Calculated properties

a-SiO₂ with an areal fluorine density of 4.1×10¹⁴ cm⁻², ligand transfer F* + SOCl2 → Cl* + SOFCl, which hands Cl to a top Si atom (originally bonded to 3 O and 1 F), 1.45 nm² surface cell by ωB97M-V//r2SCAN+rVV10 with a CCSD(T) cluster correction (remark: r2SCAN+rVV10 missed its lab check on barriers; one patch of a glass that a learned potential made; the surface is metastable, as it has a lower form) => activation barrier (from the adsorbed state) 2.67 eV, transition-state energy (relative to the separated reactants) 2.18 eV, reverse barrier (from the adsorbed products) 2.07 eV, overall barrier (largest rise from any state to a later one, desorption included) 2.67 eV